- LaNiGe2 (#63): r2SCAN+rVV10 equilibrium crystal shape (ECS) elongation 1.14, flatness of the Wulff polyhedron 1.01, Wulff area ratio A_{hkl}/A_total for the dominant form 35 %, mean specific surface energy of the Wulff polyhedron 1.383 J m-2, E_f of a 5 nm nanoparticle -0.625 eV atom⁻¹, equilibrium crystal shape (ECS) sphericity Ψ 0.96
- Mn2ZrS6 (#164): r2SCAN+rVV10 equilibrium crystal shape (ECS) elongation 1, flatness of the Wulff polyhedron 3.98, Wulff area ratio A_{hkl}/A_total for the dominant form 51 %, mean specific surface energy of the Wulff polyhedron 0.36 J m-2, E_f of a 5 nm nanoparticle -1.016 eV atom⁻¹, equilibrium crystal shape (ECS) sphericity Ψ 0.69
- Zr5Ge3 (P63/mcm): r2SCAN+rVV10 equilibrium crystal shape (ECS) elongation 1, flatness of the Wulff polyhedron 1.1, Wulff area ratio A_{hkl}/A_total for the dominant form 36 %, mean specific surface energy of the Wulff polyhedron 2.071 J m-2, E_f of a 5 nm nanoparticle -0.580 eV atom⁻¹, equilibrium crystal shape (ECS) sphericity Ψ 0.96
- Zr2Co2In (P4/mbm): r²SCAN equilibrium crystal shape (ECS) elongation 1.01, flatness of the Wulff polyhedron 1, Wulff area ratio A_{hkl}/A_total for the dominant form 35 %, mean specific surface energy of the Wulff polyhedron 1.818 J m-2, E_f of a 5 nm nanoparticle -0.100 eV atom⁻¹, equilibrium crystal shape (ECS) sphericity Ψ 0.96
- cubic EuTiO3: r²SCAN equilibrium crystal shape (ECS) elongation 1, flatness of the Wulff polyhedron 1, mean specific surface energy of the Wulff polyhedron 1.29 J m-2, E_f of a 5 nm nanoparticle -3.334 eV atom⁻¹, equilibrium crystal shape (ECS) sphericity Ψ 0.97
- Ba2AgInO4 (P4/mmm): r²SCAN equilibrium crystal shape (ECS) elongation 1.17, flatness of the Wulff polyhedron 1, Wulff area ratio A_{hkl}/A_total for the dominant form 24 %, mean specific surface energy of the Wulff polyhedron 0.85 J m-2, E_f of a 5 nm nanoparticle -1.933 eV atom⁻¹, equilibrium crystal shape (ECS) sphericity Ψ 0.958
- AgCrF4 (#14): r2SCAN+U equilibrium crystal shape (ECS) elongation 1.1, flatness of the Wulff polyhedron 1.329, Wulff area ratio A_{hkl}/A_total for the dominant form 33 %, mean specific surface energy of the Wulff polyhedron 0.63 J m-2, E_f of a 5 nm nanoparticle -2.365 eV atom⁻¹, equilibrium crystal shape (ECS) sphericity Ψ 0.91
- Y2InN (#63): r²SCAN equilibrium crystal shape (ECS) elongation 1.01, flatness of the Wulff polyhedron 1.04, Wulff area ratio A_{hkl}/A_total for the dominant form 39 %, mean specific surface energy of the Wulff polyhedron 1.115 J m-2, E_f of a 5 nm nanoparticle -1.035 eV atom⁻¹, equilibrium crystal shape (ECS) sphericity Ψ 0.92
- Sc4TiN5 (#71): r²SCAN equilibrium crystal shape (ECS) elongation 1, flatness of the Wulff polyhedron 1.001, mean specific surface energy of the Wulff polyhedron 1.36 J m-2, E_f of a 5 nm nanoparticle -1.991 eV atom⁻¹, equilibrium crystal shape (ECS) sphericity Ψ 0.81
- Sr3Cu4Zn4 (#71): r2SCAN+rVV10 equilibrium crystal shape (ECS) elongation 1.01, flatness of the Wulff polyhedron 1.054, mean specific surface energy of the Wulff polyhedron 0.93 J m-2, E_f of a 5 nm nanoparticle 0.034 eV atom⁻¹, equilibrium crystal shape (ECS) sphericity Ψ 0.95
- Zr3O (#167): r2SCAN+rVV10 equilibrium crystal shape (ECS) elongation 1.06, flatness of the Wulff polyhedron 1, mean specific surface energy of the Wulff polyhedron 2.113 J m-2, E_f of a 5 nm nanoparticle -1.262 eV atom⁻¹, equilibrium crystal shape (ECS) sphericity Ψ 0.96
- DyGa (#63): r2SCAN+rVV10 equilibrium crystal shape (ECS) elongation 1.05, flatness of the Wulff polyhedron 1.23, Wulff area ratio A_{hkl}/A_total for the dominant form 48 %, mean specific surface energy of the Wulff polyhedron 1.27 J m-2, E_f of a 5 nm nanoparticle -0.512 eV atom⁻¹, equilibrium crystal shape (ECS) sphericity Ψ 0.90